Computed values

[TASK on r²SCAN+rVV10 geometries] 2H-phase MoS2 (P63/mmc) with 2.08% F-for-S substitution (dopant concentration 7.7×10²⁰ cm⁻³), bulk layered material, dopants in the neutral charge state, periodically repeated, pristine-host r2SCAN+rVV10 cell, Cs (m) point symmetry at the dopant site, without SOC (remark: not checked against measurements; another form is close in energy, and other methods may prefer it): energy of the conduction valley at K relative to the valley between Γ and K (undoped host) = -0.071 eV, change on doping in the energy of the conduction valley at K relative to the valley between Γ and K = -0.039 eV